DFT-HSE06 gives a defect pair of substitutional aluminum on the hafnium site and substitutional tin on the hafnium site (Al_Hf–Sn_Hf) in monoclinic hafnia (P2₁/c, No. 14) a total spin moment for q = 0 of 1 μ_B, a total spin moment for q = -1 of 0 μ_B and a total spin moment for q = -3 of 0 μ_B.